Mg2La3LuO8 (space group Amm2) by r²SCAN (remark: doubtful) -> hole mass (harmonic mean over directions) 1.925 m_e
MoW3Te8 (space group Imm2), +1% (010) biaxial strain by r2SCAN+rVV10 (remark: doubtful) -> hole mass (harmonic mean over directions) 1.169 m_e
K5AgO2Se (space group P4/mmm), uniaxial strain ε = +2% along [001] by GGA-PBEsol (remark: doubtful) -> hole mass (harmonic mean over directions) 2.157 m_e
Ga4Si3GeO14 (space group R-3m) by r²SCAN -> hole mass (harmonic mean over directions) 1.657 m_e, median energy of the optical transitions 10.93 eV
4H-GeC, uniaxial strain ε = -1.5% along [0001] by r2SCAN+D3(BJ)-ATM -> hole mass (harmonic mean over directions) 0.400 m_e, energy relative to the unstrained cell 4.161 meV/atom, uniaxial stress, positive in tension -7.441 GPa
Pb2SeTe, two-dimensional structure by rMS-RPBEl (remark: doubtful) -> hole mass (harmonic mean over directions) 0.134 m_e
LiNO3 (space group R-3c) by GGA-PBEsol (remark: doubtful) -> hole mass (harmonic mean over directions) 3.521 m_e
Ta2O5 (space group Pbam), uniaxial strain ε = -2% along [100] by GGA-PBEsol (remark: doubtful) -> hole mass (harmonic mean over directions) 4.509 m_e
Ca4As2HBr (space group R-3m) by r²SCAN -> hole mass (harmonic mean over directions) 0.775 m_e, shear modulus (Hill average) 18.02 GPa, Young's modulus (Hill average) 45.22 GPa, elastic constant C11 69.89 GPa, elastic constant C12 28.56 GPa
Ta3NbO6 (space group P-1), uniaxial strain ε = +2.4% along [100] by r²SCAN -> hole mass (harmonic mean over directions) 1.522 m_e, energy relative to the unstrained cell 5.641 meV/atom, uniaxial stress, positive in tension 5.628 GPa
GeSi4C5 (space group Cm) by GGA-PBEsol -> hole mass (harmonic mean over directions) 0.469 m_e
Cs5CuO2Te (space group P4/mmm) by LDA+U (remark: doubtful) -> hole mass (harmonic mean over directions) 1.796 m_e
MgCdHg4S6 (space group Cm), uniaxial strain ε = +0.8% along [100] by GGA-PBEsol -> hole mass (harmonic mean over directions) 0.173 m_e, energy relative to the unstrained cell 0.215 meV/atom, uniaxial stress, positive in tension 0.374 GPa
K2PdHg2Cl8 (space group C2/m) by SCAN (remark: doubtful) -> hole mass (harmonic mean over directions) 5.731 m_e
Ga2Al2BP5 (space group R3m) by HLE17 -> hole mass (harmonic mean over directions) 0.311 m_e
CdZnTe2 (space group P-4m2), uniaxial strain ε = +2% along [110] by AM05 -> hole mass (harmonic mean over directions) 0.170 m_e